[r2SCAN+rVV10] cubic calcium iridium germanide Ca3Ir4Ge4 (No. 217): calculated density = 9.07 g cm⁻³, E_compound − E_competing phases = 7 meV/atom, cohesive energy of the solid = 5.57 eV/atom, total density of states (TDOS) at E_F = 0.60 per eV per atom
[r2SCAN+rVV10] rhombohedral CsSbO3 (No. 148): calculated density = 5.43 g cm⁻³, E_compound − E_competing phases = 0 meV/atom, cohesive energy of the solid = 4.19 eV/atom
[PBEsol] cubic lithium ruthenium germanide Li2RuGe (No. 216): calculated density = 6.16 g cm⁻³, total density of states (TDOS) at E_F = 0.39 per eV per atom
[r²SCAN] Li4V2O5 (C2/m): calculated density = 3.71 g cm⁻³, E_compound − E_competing phases = 45 meV/atom, cohesive energy of the solid = 5.09 eV/atom
[r²SCAN] CaThSc2Si2 (P4/nmm): calculated density = 4.76 g cm⁻³, cohesive energy of the solid = 4.85 eV/atom, total density of states (TDOS) at E_F = 0.534 per eV per atom
[r²SCAN] hexagonal actinium copper germanide AcCuGe (No. 194): calculated density = 8.38 g cm⁻³, cohesive energy of the solid = 4.44 eV/atom, total density of states (TDOS) at E_F = 0.193 per eV per atom
[r²SCAN] CaPtH4 (C2/c): calculated density = 6.20 g cm⁻³, E_compound − E_competing phases = -14 meV/atom, cohesive energy of the solid = 3.43 eV/atom
[r2SCAN+rVV10] trigonal CsPd3Tl2 intermetallic (No. 164): calculated density = 9.04 g cm⁻³, E_compound − E_competing phases = 73 meV/atom, cohesive energy of the solid = 3.31 eV/atom, total density of states (TDOS) at E_F = 0.56 per eV per atom
[r²SCAN] rhombohedral Lu2ScNi2 intermetallic (No. 148): calculated density = 8.66 g cm⁻³, E_compound − E_competing phases = 16 meV/atom, cohesive energy of the solid = 4.76 eV/atom, total density of states (TDOS) at E_F = 0.94 per eV per atom
[vdW-DF-cx] trigonal La2PI2 (No. 164): calculated density = 5.43 g cm⁻³, E_compound − E_competing phases = -46 meV/atom, total density of states (TDOS) at E_F = 0.37 per eV per atom
[r²SCAN] rhombohedral tungsten molybdenum carbide W4MoC5 (No. 166): calculated density = 14.25 g cm⁻³, E_compound − E_competing phases = 84 meV/atom, cohesive energy of the solid = 7.65 eV/atom, total density of states (TDOS) at E_F = 0.26 per eV per atom
[r2SCAN+rVV10] ThIrSi3 (I4mm): calculated density = 9.61 g cm⁻³, E_compound − E_competing phases = -23 meV/atom, cohesive energy of the solid = 6.56 eV/atom, total density of states (TDOS) at E_F = 0.36 per eV per atom